DFT results

At the r²SCAN level, YIn4 in Imma shows a formation energy per atom of -0.36 eV per atom.
According to r²SCAN, Y2PdPtAl4 in Amm2, no. 38 has a formation energy per atom of -0.96 eV per atom.
According to r²SCAN+rVV10, Tl3Mn2ZrTe6 in C2/m, no. 12 has a formation energy per atom of -0.58 eV per atom.
At the r²SCAN+rVV10 level, LiBiIn2Cl6 in P21/c, no. 14 shows a formation energy per atom of -1.31 eV per atom.
At the r²SCAN+rVV10 level, C10H10Cl4CuN2S in P-1, no. 2 shows a formation energy per atom of -0.21 eV per atom.
According to r²SCAN, LaPtZn2 in Cmcm, no. 63 has a formation energy per atom of -0.77 eV per atom.
According to r²SCAN, Sc5TiAl6 in Immm, no. 71 has a formation energy per atom of -0.43 eV per atom.
At the r²SCAN+U level, BaFeH2P3O11 in P1, no. 1 shows a formation energy per atom of -2.37 eV per atom.
At the r²SCAN level, Li2PbPuS4 in P2/m shows a formation energy per atom of -1.38 eV per atom.
According to r²SCAN, Hf4Ir7Ge6 in Im-3m has a formation energy per atom of -0.79 eV per atom.
According to r²SCAN, CsCr3V2Se8 in C2/m has a formation energy per atom of -1.02 eV per atom.
According to r²SCAN+U, Ba3Ni2NpO9 in P-3m1 has a formation energy per atom of -2.52 eV per atom.